DFT results

According to PBE0-D3(BJ)/SMD//B3LYP-D4, HF2⁻-induced Si–Si cleavage of Si(OH)3-SiH(SiH3)2 in water (cluster model for Si) (1 M etchant, 3 more waters treated explicitly, associative channel) (remark: this method missed its lab check; the change with temperature is unreliable) has a common logarithm of the transition-state theory (TST) rate per bond per second in 1 molar etchant at 80 °C of 3.8.
According to LC-ωPBE-D3(BJ)/SMD//B3LYP-D4, the Si-Si bond oxidation of SiH3-SiH3 (silicon cluster model) by H2SO5 in aqueous solution (extra explicit H2O: 3, etchant: 1 M and preassociated, oxidation: single-step) (remark: this method missed its lab check) has a log10 of the Eyring rate constant per bond (s⁻¹) at 25 °C and 1 M preassociated etchant of -13.4.
According to LC-ωPBE-D3(BJ)/SMD//B3LYP-D4, acidic Hf–N hydrolysis of HfF3-NHHf(OH)3 (oxidized Hf nitride surface cluster) with H3O⁺(aq) (with 3 extra water molecules treated explicitly, 1 mol L⁻¹ etchant, via hydrolysis) (remark: this method missed its lab check; the change with temperature is unreliable; the metal has fewer neighbors than in many solids, so may react far more easily than its film; the metal may hold too few waters; ωB97M-V's barriers on metals are below measured ones; forms with a further bridge, which can be much lower, were left out) has a common logarithm of the transition-state theory (TST) rate per bond per second in 1 molar etchant at 80 °C of 1.5 and a common logarithm of the transition-state theory (TST) rate per bond per second in 1 molar etchant at 160 °C of 3.6.
At the PBE0-D3(BJ)/SMD//B3LYP-D4 level, the Si-O bond-breaking reaction in wet etching of As-doped oxide (modeled as a Si(OH)3-OAs(OH)2 cluster) by aqueous H2F3⁻ (1 M etchant, 3 more waters treated explicitly, associative channel) (remark: this method missed its lab check; the change with temperature is unreliable) shows a common logarithm of the transition-state theory (TST) rate per bond per second in 1 molar etchant at 80 °C of 3.4.